{"formula": "La2PdCuSb4", "sg": "P-4m2", "case": "+4.5% shear strain between [110] and [001]", "xc": "DFT (PBEsol)", "DOS within ~0.2 eV of EF [states/eV per atom]": 0.437, "total energy per atom referenced to zero strain [meV atom⁻¹]": 4.753, "shear stress [GPa]": 1.438}
{"formula": "FeSi2", "sg": "P4/mmm", "xc": "RPBE", "DOS within ~0.2 eV of EF [states/eV per atom]": 0.389, "mean magnitude of the group velocity on the Fermi surface [10⁵ m/s]": 2.293}
{"formula": "AgCu₂Ga", "sg": "No. 216", "xc": "DFT (r2SCAN)", "DOS within ~0.2 eV of EF [states/eV per atom]": 0.255, "mean magnitude of the group velocity on the Fermi surface [10⁵ m/s]": 12.73}
{"formula": "NbMo₃", "sg": "No. 166", "xc": "DFT (PBE)", "DOS within ~0.2 eV of EF [states/eV per atom]": 0.493, "mean magnitude of the group velocity on the Fermi surface [10⁵ m/s]": 7.364}
{"formula": "TaNbCo6", "sg": "P-6m2", "case": "-1.5% uniaxial strain along [11-20]", "xc": "DFT (PBE)", "DOS within ~0.2 eV of EF [states/eV per atom]": 0.983, "total energy per atom referenced to zero strain [meV atom⁻¹]": 2.936, "uniaxial stress (tension positive) [GPa]": -5.154}
{"formula": "CaMn₂PAs", "sg": "No. 107", "xc": "TPSS", "DOS within ~0.2 eV of EF [states/eV per atom]": 0.490, "spin polarisation of the electronic states near the Fermi level [%]": -22.81, "maximum spin magnetic moment on a single atom [μ_B]": 1.678}
{"formula": "WMoIrPt", "sg": "No. 25", "case": "+2% strain along [001], no Poisson relaxation", "xc": "DFT (PBE)", "DOS within ~0.2 eV of EF [states/eV per atom]": 0.533, "mean magnitude of the group velocity on the Fermi surface [10⁵ m/s]": 5.126, "total energy per atom referenced to zero strain [meV atom⁻¹]": 9.750, "uniaxial stress (tension positive) [GPa]": 9.884}
{"formula": "Ge₂BiInTe₅", "sg": "No. 160", "xc": "rev-vdW-DF2", "DOS within ~0.2 eV of EF [states/eV per atom]": 0.256}
{"formula": "TiTaO₄", "sg": "No. 115", "xc": "DFT-LDA", "DOS within ~0.2 eV of EF [states/eV per atom]": 0.770, "spin polarisation of the electronic states near the Fermi level [%]": 69.61, "maximum spin magnetic moment on a single atom [μ_B]": 0.602}
{"formula": "ZnCdO2", "sg": "P4/mmm", "xc": "DFT (PBEsol)", "DOS within ~0.2 eV of EF [states/eV per atom]": 0.121}
{"formula": "InAlO3", "sg": "R3m", "xc": "vdW-DF-C09", "remark": "doubtful", "DOS within ~0.2 eV of EF [states/eV per atom]": 0.164}
{"formula": "TlCu₄Se₃", "sg": "No. 123", "case": "-2% [001] uniaxial strain", "xc": "DFT (PBEsol)", "DOS within ~0.2 eV of EF [states/eV per atom]": 0.361, "total energy per atom referenced to zero strain [meV atom⁻¹]": 0.935, "uniaxial stress (tension positive) [GPa]": -0.700}
{"formula": "IrCuAl", "sg": "No. 12", "case": "under 4 GPa pressure", "xc": "DFT (r2SCAN)", "DOS within ~0.2 eV of EF [states/eV per atom]": 0.481}
{"formula": "ordered Ta₀.₇₅Nb₀.₂₅C", "sg": "No. 65", "xc": "DFT (PBE)", "DOS within ~0.2 eV of EF [states/eV per atom]": 0.332}
{"formula": "RuCo₅", "sg": "No. 12", "xc": "LDA (VWN)", "DOS within ~0.2 eV of EF [states/eV per atom]": 1.614, "spin polarisation of the electronic states near the Fermi level [%]": -17.33, "maximum spin magnetic moment on a single atom [μ_B]": 1.495}
{"formula": "B2 RuAl", "sg": "Pm-3m", "xc": "vdW-DF-cx", "DOS within ~0.2 eV of EF [states/eV per atom]": 0.799}
{"formula": "HfZrTiN₃", "sg": "No. 156", "xc": "DFT (PBE)", "DOS within ~0.2 eV of EF [states/eV per atom]": 0.336}
{"formula": "SrZn₅", "sg": "No. 191", "xc": "DFT (PBEsol)", "DOS within ~0.2 eV of EF [states/eV per atom]": 0.376, "melting point [K]": 920.8}
{"formula": "Janus PtSSe", "sg": "P3m1", "case": "+2.4% biaxial strain in the (0001) plane", "xc": "MS2", "remark": "doubtful", "DOS within ~0.2 eV of EF [states/eV per atom]": 0.116}
{"formula": "Bi2CTe", "sg": "Cm", "xc": "DFT (PBEsol)", "DOS within ~0.2 eV of EF [states/eV per atom]": 0.163, "mean magnitude of the group velocity on the Fermi surface [10⁵ m/s]": 4.434}
{"formula": "Ti₃NiSi₄", "sg": "No. 6", "case": "+0.75% [001] uniaxial strain", "xc": "DFT (PBEsol)", "DOS within ~0.2 eV of EF [states/eV per atom]": 0.582}
{"formula": "RhCuAl₂", "sg": "No. 225", "xc": "DFT (PBE)", "DOS within ~0.2 eV of EF [states/eV per atom]": 0.360, "mean magnitude of the group velocity on the Fermi surface [10⁵ m/s]": 8.372, "Voigt–Reuss–Hill shear modulus [GPa]": 49.88, "E_VRH [GPa]": 135.2, "elastic constant C11 [GPa]": 180.3, "elastic constant C12 [GPa]": 144.0}
{"formula": "RuPd2Ni3Si3", "sg": "Amm2", "case": "+1.5% biaxial strain in the (001) plane", "xc": "DFT (PBEsol)", "DOS within ~0.2 eV of EF [states/eV per atom]": 0.498, "total energy per atom referenced to zero strain [meV atom⁻¹]": 4.548, "average in-plane stress (tensile positive) [GPa]": 3.945}
{"formula": "AlSb", "sg": "No. 194", "xc": "rSCAN", "DOS within ~0.2 eV of EF [states/eV per atom]": 0.316, "mean magnitude of the group velocity on the Fermi surface [10⁵ m/s]": 8.357}